crystal & symmetry & functional & energy of formation [eV per atom] \\
\hline
In$_{7}$N$_{3}$Sb$_{2}$As$_{2}$ & P1, #1 & DFT-PBEsol & 0.05 \\